{"formula": "BaZrO₃ perovskite (1 In replacing Zr, 1 H interstitial, 8-f.u. cell)", "case": "lowest in energy of the configurations tested, no applied stress, space group Pm", "xc": "r2SCAN+rVV10", "remark": "not checked against measurements", "proportion of the valence band edge derived from oxygen states": 0.88, "proportion of the valence band edge derived from indium states": 0.09, "proportion of the conduction band edge derived from zirconium states": 0.90, "proportion of the conduction band edge derived from barium states": 0.06}